Calculations on lutetium bismuth oxide (Lu2BiO2) (#139) with SOGGA yield a formation energy from the elements of -2.65 eV/atom. With rVV10, we obtain for C20H18 (#5) (3 GPa) a wavenumber of the lowest-lying optical phonon at the Brillouin zone centre (negative if imaginary) of 60.84 1/cm. With rVV10, we obtain for CrBr2 (Cmc21) (remark: not the ground state) a volume of 27.1 Å^3/atom. Calculations on orthorhombic Ni4B3 (6 GPa) with DFT-r2SCAN yield a D(E) averaged from about 0.4 eV below to about 0.4 eV above E_F of 0.319 states/eV per atom. With v2-sregTM, we obtain for Ti4CoAu3 intermetallic (#123) a D(E) averaged from about 0.2 eV below to about 0.2 eV above E_F of 0.940 states/eV per atom, a spin polarisation of the electronic states near the Fermi level of 28.82 % and a maximum atom-resolved spin moment of 1.261 μB. Calculations on Zr2Fe2GeSb (#122) with MACE-MPA-0 (machine-learned potential) yield a volume of 18.1 Å^3/atom. With DFT-HSE06, we obtain for beryllium zinc selenide (BeZnSe2) (#9) a crystallographic density D_x of 4.851 g/cm^3, an average distance from each atom to its closest neighbor of 2.285 Å, a cell parameter a of 13.25 Å, a b-axis lattice constant of 7.691 Å, a length of lattice vector c of 6.612 Å and an interaxial angle β in the conventional cell of 109.2 degrees. Calculations on YTaN2O (#46) with RPA@r2SCAN (remark: doubtful: it includes the strain energy of another functional's geometry) yield a formation energy from the elements of -2.07 eV/atom.